B/P co-doped amorphous silica (3 B and 2 P per 14 Si, Si28B6P4O75 supercell), reaction B-O + CH3OH → B-OCH3 + H-O of one molecule with one B-O bond, at one 1.35 Å bond picked for a low product, with the attacked B bonded to 3 O, and the leaving O to 1 B and 1 Si at an angle of 155° to the bond | r²SCAN on r²SCAN+rVV10 geometries (remark: the same calculation in r2SCAN+rVV10 missed its lab check on reaction energies; the glass is a bond-switching model; other bonds change too) | overall reaction energy from the free gas molecule and guest-free glass to the product (negative if downhill): -0.55 eV
interstitial N at the Si-terminated CoSi2(111)/Ta-terminated WC-type TaN(0001) coincidence interface, most stable interstitial site, one solute atom per 0.86 nm², matched at 7:12 surface cells, rotated by 10.9°, TaN strained by -2.2% and -2.2% | r2SCAN meta-GGA (remark: not checked against measurements; an idealized interface, with no sites tried inside the TaN) | segregation energy from its most stable form, which pushes one Co off its site into an interstice, in bulk CoSi2 (negative if bound): -2.24 eV
Ru atom inserted into amorphous TiSi2O6, mean over cells' lowest sites | r²SCAN+rVV10 on r²SCAN geometries (remark: not checked against measurements; a learned potential made the glass; charge or spin leaves the guest in some cells) | trap level Et − Ev (2+/1+): 2.27 eV | trap level Et − Ev (1+/0): 2.75 eV
(2×1)-reconstructed Si0.5Ge0.5(100) with each dimer atom capped by a single Cl, surface Si atom (bonded to Si and 2 Ge, and to N of the adsorbate; 1.9 Å below the adsorbate-free surface's top heavy atom) beside reacted Hf(NMe2)4 (turned into C8H24ClHfN4 (with Cl from the slab, on Si)), coverage 0.82 per nm² | HSE06 ΔSCF on r²SCAN+rVV10 geometries (remark: its lab check passed, but had no case like this; one random arrangement of the alloy; other products may be lower; less sure, as electrons probably drifted into a level that the hole pulls down) | Si 2p3/2 BE (vs. E_vac of the adsorbate-free surface, one-point calibration to experiment): 106.21 eV | EB(Si 2p3/2) − EB(substrate Si 2p3/2): 0.77 eV
Hf0.5Zr0.5O2:Al,H (Pbcn, Al cation fraction 6.25%, H anion fraction 3.12%), stress-free, one quasi-random Hf15Zr15Al2O62H2 cell | r²SCAN+rVV10 | cell volume normalized per cation site: 35.90 Å^3
m-hafnium oxide, defect pair of C substituting for O and interstitial Li, charge 0, spin 1/2, on the O site with 4 Hf at a mean 2.20 Å, about C1 symmetry, nucleus: O with 4 Hf at 2.16 to 2.28 Å, 2.64 Å from the atom with the most spin | r²SCAN on HSE06 geometries (remark: the sign means little, as η is near 1) | CQ(¹⁷O): 0.35 MHz
polar orthorhombic (Pca21) Hf0.5Zr0.5O2 with Sc on 12.5% of the cation sites and compensating vacancies on 3.12% of the O sites, (001) film at +2% biaxial strain, one quasi-random Hf14Zr14Sc4O62 cell, lowest unconstrained path found for polarization reversal in 32 formula units | DFT-LDA (remark: not checked against measurements) | polarization reversal barrier: 18.4 meV per formula unit
hexagonal gallium nitride, defect pair of Fe substituting for Ga and S substituting for N, charge 0, spin 2, about Cs symmetry, nucleus: Ga with 4 N at 1.91 to 1.97 Å, 3.15 Å from the atom with the most spin, mean of 2 alike | DD-PBE0 on HSE06 geometries | ⁶⁹Ga quadrupolar coupling constant CQ: -9.90 MHz | net spin within the atom's Voronoi cell: 0.009 electrons
a single Y adatom on Mo(110) | transition-state theory on r²SCAN+rVV10 (remark: this method missed its lab check on barriers) | hopping rate per path in the easiest direction at 25 °C: 9.8e+08 s⁻¹ | hopping rate per path in the easiest direction at 100 °C: 4.2e+09 s⁻¹ | hopping rate per path in the easiest direction at 250 °C: 2.3e+10 s⁻¹ | hopping rate per path in the easiest direction at 400 °C: 5.7e+10 s⁻¹
corundum (alumina), defect pair of Hf substituting for Al and Zr substituting for Al, charge +1, spin 1/2, about C3 symmetry, nucleus: Hf with 6 O at 2.00 to 2.13 Å, part of the defect, 2.75 Å from the atom with the most spin | DD-PBE0 on HSE06 geometries | net spin within the atom's Voronoi cell: 0.243 electrons
SiF3CH3 adsorbed on Si-terminated Mo5Si3(110) | detailed balance with unit sticking on rev-vdW-DF2 (remark: this method missed its lab check on binding energies) | log10(k_des/s⁻¹) at 200 °C: 12.7 | log10(k_des/s⁻¹) at 300 °C: 13.1 | log10(k_des/s⁻¹) at 400 °C: 13.3
P-doped silica glass (PSG, atomic P/Si = 1/8, Si32P4O74 supercell), reaction P-O + CH3OH → P-OCH3 + H-O of one molecule with one P-O bond, at one 1.58 Å bond picked as typical, with the attacked P bonded to 4 O, and the leaving O to 2 P at an angle of 132° to the bond | r²SCAN+rVV10 (remark: the glass is a bond-switching model) | ΔZPE of the pre-reaction complex (vs. free molecule + bare glass): 0.11 eV | ZPVE contribution to the reaction energy ΔEr (w.r.t. the gas-phase reactant and guest-free glass): 0.09 eV